PBEsol gives triclinic RhSb2Se8 in P-1 an avg. distance from Sb to its 6 NNs of 2.893 Å. PBE predicts that cubic MgLaAuAl in F-43m has a bulk modulus of 62 GPa. PBEsol gives orthorhombic ordered Ga0.6Al0.4As0.2Sb0.8 in Imm2 a unit-cell edge length a of 4.282 Å, a unit-cell edge length b of 4.284 Å and a unit cell dimension c of 30.16 Å. PBE predicts that the (11-20) surface of wurtzite CdS in P63mc (4.2 Å film) has a mean NN distance of 2.474 Å, a slab thickness between the outermost nuclei of 2.408 Å and a shortest interatomic distance of 2.474 Å. PBEsol gives a (110)-oriented cubic NiO surface in Fm-3m (4.4 Å thick film) (remark: not the ground state) a surface energy σ of 1.04 J/m². PBEsol gives a neutral Ta vacancy in NaLiTaNbO6 in R3 (40-atom cell) a mean radial shift ⟨Δr⟩ of the defect's first neighbours (negative if inward) of 0.374 Å and a maximum atomic displacement in the host lattice of 0.486 Å. PBEsol gives a neutral Ga vacancy in a sheet of GaSe (under +2% of biaxial strain in its plane, 36-atom cell) a vertical distance between the top and bottom atoms of 4.754 Å, a mean radial shift ⟨Δr⟩ of the defect's first neighbours (negative if inward) of -0.619 Å and a maximum atomic displacement in the host lattice of 1.187 Å. HSEsol gives substitutional P on the S site (site 2 of 2) in 4H-SnS2 (1 of 16 replaced) a calculated energy separation between the highest filled and lowest empty states of 0.422 eV and a maximum local spin moment of 0.279 μ_B. PBEsol0 predicts that orthorhombic ordered Mg0.75Zn0.25S0.5Se0.5 in Fmm2 has a calculated VBM–CBM gap of 4.11 eV. PET-MAD-S 1.6 (machine-learned potential) predicts that WNbGeSi3 in Pm has a cell volume per atom of 14.3 Å^3/atom. r2SCAN predicts that monoclinic TiHfCN in Pm has a unit-cell edge length a of 6.310 Å, a unit-cell edge length b of 4.419 Å, a unit cell dimension c of 7.042 Å and a β angle of the conventional unit cell of 116.3 degrees. revPBE+D3(BJ) gives trigonal Al5GaAs6 in P31m a calculated VBM–CBM gap of 1.40 eV.